{"compound": "Zr5Ru6Al", "space_group": "Immm", "system": "point defect Va_{Zr}⁰ (site 1 of 3), periodic cell with 24 atoms", "method": "DFT-LDA", "electronic density of states near the Fermi level (within about 0.4 eV) [states/eV per atom]": 0.570}